Computed values

## F_O defect in a-Ga-Zn-O (Ga/Zn = 1/1), O site with bond lengths of 1.92, 1.96 Å (O–Ga) and 2.00, 2.21 Å (O–Zn) before defect formation, ε_F at the CBM, μ = ½E(F2) and ½E(O2)
hybrid DFT (HSE06) results
remark: a learned potential made the glass; not checked against measurements; one site in one model
formation energy (charge +1): -0.21 eV

## one Cl atom replacing one O atom in amorphous In-Ga-Zn oxide (In:Ga:Zn atomic ratio 1:1:2), Fermi level at the conduction band edge, reference states ½Cl2 and ½O2, oxygen site with original nearest neighbors Ga (1.88 Å) and Zn (2.02, 2.07, 2.08 Å)
hybrid DFT (HSE06) results
remark: a learned potential made the glass; not checked against measurements; one site in one model; may include the glass's own relaxation
formation energy (charge +1): 1.85 eV

## Ni(cyclo[CCHCHCHCH])(NO) adsorbed on Al/Ni-terminated NiAl(110)
rev-vdW-DF2 results
remark: this method missed its lab check
formation energy (against Ni(s), CH4(g), NH3(g), H2O(g) and H2(g)): 8.06 eV

## CH3N(ads) on Mo(111)
rev-vdW-DF2 results
remark: this method missed its lab check
formation energy (against CH4(g), NH3(g) and H2(g)): -0.08 eV

## interstitial oxygen in amorphous indium zinc oxide (In:Zn = 1:1), at a site where it rests at charge 0 as a peroxide ion, with O bonded to Zn at 2.04 Å, In at 2.21 Å, Zn at 2.27 Å, and O bonded to Zn at 2.07 Å, In at 2.17 Å, Zn at 2.28 Å, Fermi level at the conduction band minimum, against ½O2
HISS results
remark: a learned potential made the glass; not checked against measurements, and a related check on crystals missed; one site in one model
formation energy (charge 0): 0.63 eV
formation energy (charge -2): -1.18 eV

## cyclo[C(CH2CH3)CH2CH2CHCH] adsorbed on Ni-terminated δ-Ni2Si(100) (axes b < a < c)
r²SCAN+rVV10//rev-vdW-DF2 results
remark: the same calculation in rev-vdW-DF2 missed its lab check
formation energy (against CH4(g) and H2(g)): 5.48 eV

## Ta(NH3)I5 adsorbed on N-terminated ε-TaN(10-11)
r²SCAN+rVV10//rev-vdW-DF2 results
remark: the same calculation in rev-vdW-DF2 missed its lab check; some starts fell apart, so it may be short-lived
formation energy (against Ta(s), HI(g), NH3(g) and H2(g)): -8.87 eV

## AlH(CH3)2Br adsorbed on Al-terminated Al3Ti(110)
RPBE//rev-vdW-DF2 results
remark: the same calculation in rev-vdW-DF2 missed its lab check; some starts fell apart, so it may be short-lived
formation energy (against Al(s), HBr(g), CH4(g) and H2(g)): -0.10 eV

## adsorbed HfNCl2 on Hf/N-terminated HfN(100)
rev-vdW-DF2 results
remark: this method missed its lab check; the program warned about an electronic state
formation energy (against Hf(s), HCl(g), NH3(g) and H2(g)): -5.42 eV

## SiHOC(CH3)(CHC(CH3)(O)) adsorbed on Cu(111)
r²SCAN+rVV10//rev-vdW-DF2 results
remark: the same calculation in rev-vdW-DF2 missed its lab check
formation energy (against CH4(g), H2O(g), SiH4(g) and H2(g)): 4.70 eV

## adsorbed CH3CO on Ni/Si-terminated NiSi(111)
r²SCAN+rVV10//rev-vdW-DF2 results
remark: the same calculation in rev-vdW-DF2 missed its lab check
formation energy (against CH4(g), H2O(g) and H2(g)): 1.09 eV

## CCCHCC adsorbed on Ru(10-11)
r²SCAN+rVV10//rev-vdW-DF2 results
remark: the same calculation in rev-vdW-DF2 missed its lab check
formation energy (against CH4(g) and H2(g)): 5.89 eV